Simulation summary

ZnEt2 adsorbed on bare CoSi2(111), ending in a Si-Co-Si trilayer, coverage 0.91 per nm², reacted: split into ZnC2H5 (on Co and Si) and C2H5 (on Si), 1 Zn-C bond opened
functional: r²SCAN+rVV10
shortest bond from adsorbate Zn to surface Co: 2.78 Å
shortest bond from adsorbate Zn to surface Si: 2.53 Å
shortest bond from adsorbate C to surface Si: 1.91 Å